First-principles data

Within r²SCAN, Sc4Bi2O in I4/mmm is found to have a magnetic moment per atom of 0.00 μB/atom.

Within r²SCAN, monoclinic FeCo4Ni8 in C2/m is found to have a magnetic moment per atom of 1.22 μB/atom.

Within r²SCAN, tetragonal DyCd8 in I4/mmm (remark: 4f moments left out) is found to have a magnetic moment per atom of 0.00 μB/atom.

tetragonal CdZnSi2Sb4 in I-4 was studied in r²SCAN, where its magnetic moment per atom equals 0.00 μB/atom.

Within r²SCAN, cubic PaTiTc2 in Fm-3m is found to have a magnetic moment per atom of 0.00 μB/atom.

La3Al5O12 garnet was studied in HSE06, where its magnetic moment per atom equals 0.00 μB/atom.

Within r²SCAN, orthorhombic Ca2AlGe2 in Immm is found to have a magnetic moment per atom of 0.00 μB/atom.

rhombohedral Ba16MoGe16Si15 in R3 was studied in r²SCAN, where its magnetic moment per atom equals 0.00 μB/atom.